First-principles data

Sc6Ru5Ir [No. 71]
functional: DFT (r2SCAN)
unscreened Drude plasma energy: 7.01 eV
minimum unscreened plasma energy over polarizations: 6.85 eV
lowest plasmon energy ħω_pl: 11.33 eV
solar absorptance of an opaque sample: 40 %
VLT (10 nm film): 35 %
width of the hyperbolic region: 0.00 eV